Simulation summary

When Sn3GeSe4 (Cmc21) is calculated with PET-OMat-S (machine-learned potential) (remark: doubtful: it includes the strain energy of another functional's geometry), the ΔH_mix relative to SnSe (Pnma) and GeSe (Pnma) is 2.772 meV/atom.